## β-Ga2O3 in C2/m, Sb on Ga's site, octahedral Ga site, neutral
HSE06 results
distance from Sb to O (the 5th to 6th nearest O): 2.36 Å
stretching force constant between Sb and O (the 5th to 6th nearest O): 1.2 eV/Å²

## rutile SnO2 in #136, substitutional antimony impurity at the tin site (Sb(Sn)), defect charge of +1
HSE06 results
distance from Sb to O (the 4 nearest O): 1.99 Å
stretching force constant between Sb and O (the 4 nearest O): 10.4 eV/Å²
distance from Sb to O (the 5th to 6th nearest O): 1.99 Å
stretching force constant between Sb and O (the 5th to 6th nearest O): 9.6 eV/Å²

## MgO, substitutional antimony impurity at the magnesium site (Sb(Mg)), defect charge of +1
PBEsol results
distance from Sb to O (the 6 nearest O): 2.21 Å
stretching force constant between Sb and O (the 6 nearest O): 3.7 eV/Å²

## α-Al2O3 in #167, substitutional antimony impurity at the aluminum site (Sb(Al)), defect charge of +2
r2SCAN results
distance from Sb to O (the 3 nearest O): 1.93 Å
stretching force constant between Sb and O (the 3 nearest O): 18.3 eV/Å²
distance from Sb to O (the 4th to 6th nearest O): 2.00 Å
stretching force constant between Sb and O (the 4th to 6th nearest O): 11.1 eV/Å²

## rhombohedral ZnInGaO4 in #160, substitutional antimony impurity at the zinc site (Sb(Zn)), modeled as ordered, charge state q = +1
r2SCAN results
distance from Sb to O (the 5th nearest O): 2.38 Å
stretching force constant between Sb and O (the 5th nearest O): -0.8 eV/Å²

## argutite (GeO2), substitutional antimony impurity at the germanium site (Sb(Ge)), defect charge of +1
r2SCAN results
distance from Sb to O (the 4 nearest O): 1.96 Å
stretching force constant between Sb and O (the 4 nearest O): 14.6 eV/Å²
distance from Sb to O (the 5th to 6th nearest O): 1.96 Å
stretching force constant between Sb and O (the 5th to 6th nearest O): 13.3 eV/Å²